Computed values

| formula | space group | system | functional | remark | result |
|---|---|---|---|---|---|
| Cu$_{2}$CdSnTe$_{3}$Se | Cm, No. 8 | - | GW (G0W0 from HSE06) | - | calculated lowest direct bandgap 0.84 eV |
| MgFe2Rh3 | P4/mmm | - | r2SCAN with spin–orbit coupling | - | MCA constant -0.22 MJ/m³; anisotropy energy E$_{ani}$ -0.057 meV per magnetic atom |
| ZrI$_{2}$Cl | Amm2, No. 38 | - | r2SCAN+rVV10 shifted to the HSE06 gap | - | real part of the complex refractive index at 589 nm 1.74 |
| Ca$_{5}$Pd$_{2}$Au$_{2}$ | Cmce, No. 64 | - | DFT (r2SCAN) | - | modulus of the gold nuclear quadrupole coupling e²Qq/h 24.5 MHz; Au NQR frequency ν$_{NQR}$ (highest line) 12.4 MHz |
| Zr$_{6}$FeZn$_{5}$ | Immm, No. 71 | - | r2SCAN with spin–orbit coupling | - | MCA constant 0.063 MJ/m³; anisotropy energy E$_{ani}$ 0.085 meV per magnetic atom |
| a-Sc$_{0.8}$Mg$_{0.2}$O$_{1.4}$/4H-SiC | - | - | DFT (r2SCAN) | a learned potential made the glass | insulator density 3.576 g cm⁻³; relative permittivity of the insulating film at optical frequencies 3.967 |
| NbSe2S | P21/m | - | r2SCAN+rVV10 | - | visible light transmittance of a 10 nm film 47 % |
| Ca$_{2}$CuIrO$_{6}$ | P$\bar{1}$, No. 2 | - | DFT (r2SCAN) | - | antiferromagnetic ordering temperature 75 K; magnetic ordering temperature in the mean-field approximation 114 K; magnon bandwidth W 62 meV; slowest spin-wave velocity v$_{sw}$ 6.5 km/s |
| Y$_{3}$AuGa$_{3}$ | C2/m, No. 12 | gold-197 Mössbauer spectra | DFT (r2SCAN) | - | electric quadrupole splitting at the gold nucleus 2.34 mm/s; electric field gradient V$_{zz}$ at Au 21.9 ×10²¹ V/m²; EFG asymmetry (Au) 0.20 |
| RuPd$_{2}$Pt$_{8}$ | C2/m, No. 12 | - | r2SCAN with spin–orbit coupling | - | μ$_{orb}$ of Ru (spins ∥ [0.58 0 1]) 0.068 Bohr magnetons; μ$_{orb}$ of Pd (spins ∥ [0.58 0 1]) 0.004 Bohr magnetons; orbital magnetic moment of ruthenium with spins along the b axis 0.080 Bohr magnetons; orbital magnetic moment of palladium with spins along the b axis -0.005 Bohr magnetons |
| CaYSc | C2/m, No. 12 | - | DFT (r2SCAN) | - | electric field gradient V$_{zz}$ at Ca -1.18 ×10²¹ V/m²; EFG asymmetry (Ca) 0.48; modulus of the calcium nuclear quadrupole coupling e²Qq/h 1.16 MHz; Ca NQR frequency ν$_{NQR}$ (highest line) 0.244 MHz; electric field gradient V$_{zz}$ at Y -3.08 ×10²¹ V/m²; EFG asymmetry (Y) 0.04 |
| tetragonal YNbO$_{4}$ | - | niobium-site titanium, growth conditions most conducive to defect formation | r2SCAN with HSE06 band edges | further charges may be stable | formation energy E$_{f}$ of the defect with charge -1 for a Fermi level at the top of the valence band 2.69 eV |
| a-SnO$_{2}$ | - | tin-site manganese, arithmetic mean over sites | hybrid DFT (HSE06) | this method missed its lab check; a learned potential made the glass; only 1 of 6 sites gave a value | ε$_{vert}$(0→-1) − E$_{VBM}$ 2.71 eV; E$_{C}$ − E$_{t}$, vertical transition 0 → -1 -0.33 eV |
| Sr$_{3}$Pt$_{4}$Sn$_{4}$ | I$\bar{4}$3m, No. 217 | - | DFT (r2SCAN) | - | electric field gradient V$_{zz}$ at Pt -7.12 ×10²¹ V/m²; EFG asymmetry (Pt) 0.00 |
| Ta$_{2}$Co$_{3}$Si | P6$_{3}$/mmc, No. 194 | - | DFT (r2SCAN) | - | universal anisotropic index 0.29 |
| Ba2Cu2GaF12 | P-1 | - | r2SCAN shifted to the HSE06 gap | - | maximum theoretical PV efficiency for a 0.5-micrometer-thick absorber (direct absorption only) 5.4 % |
| ScSbSe3 | R3m | Te on Sb's site | hybrid DFT (HSE06) | - | E(+/3−) - E$_{VBM}$ 0.31 eV; E$_{CBM}$ - E(+/3−) 0.93 eV |
| VNi$_{6}$Pt$_{2}$ | C2/m, No. 12 | - | r2SCAN with spin–orbit coupling | - | μ$_{orb}$ of V (spins ∥ [0.22 0 1]) -0.013 Bohr magnetons; μ$_{orb}$ of Pt (spins ∥ [0.22 0 1]) 0.045 Bohr magnetons; orbital magnetic moment of vanadium with spins along the b axis -0.014 Bohr magnetons; orbital magnetic moment of platinum with spins along the b axis 0.047 Bohr magnetons |
| LaVO$_{4}$ | P2$_{1}$/c, No. 14 | vanadium-site chromium, growth conditions most conducive to defect formation | r2SCAN with HSE06 band edges | - | defect formation energy E^f for a mid-gap Fermi level -0.29 eV |
| Y4N2Se2S | C2/m | - | DFT (r2SCAN) | - | polaron effective mass m*$_{p}$ (electron) 1.5 m0 |
| a-LaAlO$_{3}$ | - | aluminum-site selenium, arithmetic mean over sites | DFT (r2SCAN) | the same calculation in HSE06 failed its lab check; a learned potential made the glass | E(3+/2+) - E$_{VBM}$ 0.57 eV; E(2+/+) - E$_{VBM}$ 0.03 eV; E(+/0) - E$_{VBM}$ 2.41 eV; E(3+/+) - E$_{VBM}$ 0.30 eV |
| LaPO$_{4}$ | P6$_{2}$22, No. 180 | - | DFT (r2SCAN) | - | square root of the c-axis mean-square displacement (MSD) of La at 298 K 0.067 angstrom; u$_{rms}$ of La perpendicular to c at 298 K 0.081 angstrom; square root of the c-axis mean-square displacement (MSD) of P at 298 K 0.063 angstrom; u$_{rms}$ of P perpendicular to c at 298 K 0.086 angstrom; square root of the c-axis mean-square displacement (MSD) of O at 298 K 0.088 angstrom; u$_{rms}$ of O perpendicular to c at 298 K 0.111 angstrom |
| vertical Bi$_{2}$Te$_{3}$/Sb$_{2}$Te$_{2}$Se heterostructure of monolayers | - | - | r2SCAN+rVV10 with HSE06 band edges | unreliable, as it has next to no gap | band offset CBM(Bi$_{2}$Te$_{3}$) − CBM(Sb$_{2}$Te$_{2}$Se) -0.708 eV |
| Y$_{2}$MoO$_{6}$(100)/rhombohedral LaAlO$_{3}$(01$\bar{1}$2) heterointerface | - | - | r2SCAN+rVV10 with HSE06 band edges | this method missed its lab check | band offset VBM(Y$_{2}$MoO$_{6}$) − VBM(LaAlO$_{3}$) -0.05 eV |
| Mo3P | I-42m | - | DFT (r2SCAN) | - | width of the hyperbolic region 0.00 eV |
| AgPS$_{4}$ | P$\bar{1}$, No. 2 | - | r2SCAN+rVV10 shifted to the HSE06 gap | - | coefficient of direct absorption for 589 nm light 18 per μm |
| Ba$_{3}$Pt$_{2}$Au$_{3}$ | Cmcm, No. 63 | - | DFT (r2SCAN) | - | electric field gradient V$_{zz}$ at Pt 24.1 ×10²¹ V/m²; EFG asymmetry (Pt) 0.20 |
| BaMgBiSb | I4/mmm, No. 139 | - | r2SCAN+rVV10 | - | EFG asymmetry (Bi) 0.24 |
| melilite-type Ba$_{2}$MgGe$_{2}$O$_{7}$ | - | magnesium-site nickel, growth conditions most conducive to defect formation | r2SCAN with HSE06 band edges | - | formation energy E$_{f}$ of the defect with charge 0 for a Fermi level at the top of the valence band 0.48 eV |
| SrNb$_{4}$O$_{11}$ | P6$_{3}$22, No. 182 | vacancy on the oxygen sublattice, 12i site, fractional coordinates 0.06, 0.44, 0.65, growth regime where this defect forms most readily | r2SCAN with HSE06 band edges | further charges may be stable | defect formation energy E^f for a mid-gap Fermi level -1.38 eV |
| La3AuSiS7 | P63 | - | DFT (r2SCAN) | - | Fröhlich coupling constant α for holes 2.63; hole-polaron binding energy E$_{b}$ 87 meV; h⁺ polaron eff. mass 2.7 m0 |
| NiRuIr$_{2}$ | P4/mmm, No. 123 | - | DFT (r2SCAN) | - | electric field gradient V$_{zz}$ at Ir 6.71 ×10²¹ V/m²; EFG asymmetry (Ir) 0.00; modulus of the iridium nuclear quadrupole coupling e²Qq/h 132 MHz; Ir NQR frequency ν$_{NQR}$ (highest line) 66.2 MHz |